W7Co6 (R-3m, rhombohedral), (10-11) facet, 4.1 Å slab by r²SCAN => surface energy σ 3.60 J/m²